Q: What does r²SCAN give for BaCuPu₂N₄ [Cmcm, no. 63]?
A: The Fermi-level DOS including spin-orbit effects is 0.29 per eV per atom.

Q: What does r²SCAN give for Ba₄Pd₂Pt [I4̄2d, no. 122]?
A: The Fermi-level DOS including spin-orbit effects is 0.46 per eV per atom.

Task: estimate the r²SCAN result for Sc2Mg2Au3Zn [P-4m2].
Answer: Fermi-level DOS including spin-orbit effects 0.49 per eV per atom

Task: estimate the r²SCAN result for SrCaAu2Zn2 [P-3m1].
Answer: Fermi-level DOS including spin-orbit effects 0.51 per eV per atom

Q: What does r2SCAN+U give for CuNiAuO₄ [Imma, no. 74]?
A: The Fermi-level DOS including spin-orbit effects is 0.34 per eV per atom.

Task: estimate the r²SCAN result for cuprostibite (Cu₂Sb).
Answer: Fermi-level DOS including spin-orbit effects 0.27 per eV per atom

Q: What does r²SCAN give for EuIr3Ge7 [R-3c]?
A: The Fermi-level DOS including spin-orbit effects is 0.36 per eV per atom.

Q: What does r²SCAN give for Pd₃ZnSb [P2₁/m, no. 11]?
A: The Fermi-level DOS including spin-orbit effects is 0.38 per eV per atom.

Q: What does r2SCAN+rVV10 give for TaNb₅Te₁₂ [C2/m, no. 12]?
A: The Fermi-level DOS including spin-orbit effects is 0.57 per eV per atom.

Q: What does r²SCAN give for Tm₅Ir₃ [P4/ncc, no. 130]?
A: The Fermi-level DOS including spin-orbit effects is 0.57 per eV per atom.

Task: estimate the r²SCAN result for Ba₆Au₅Sb [Immm, no. 71].
Answer: Fermi-level DOS including spin-orbit effects 0.71 per eV per atom

Task: estimate the r²SCAN result for Sc₂RuAu [Fm3̄m, no. 225].
Answer: Fermi-level DOS including spin-orbit effects 0.60 per eV per atom

Task: estimate the r²SCAN result for SrMgInSn₂ [I4̄m2, no. 119].
Answer: Fermi-level DOS including spin-orbit effects 0.30 per eV per atom

Task: estimate the r2SCAN+rVV10 result for AuBi₃ [P2₁/m, no. 11].
Answer: Fermi-level DOS including spin-orbit effects 0.50 per eV per atom

Task: estimate the r2SCAN+rVV10 result for Cs₄KPu₃Cl₁₂ [Im3̄m, no. 229].
Answer: Fermi-level DOS including spin-orbit effects 0.42 per eV per atom

Task: estimate the r²SCAN result for Ca₂In₈Bi [P4/mmm, no. 123].
Answer: Fermi-level DOS including spin-orbit effects 0.48 per eV per atom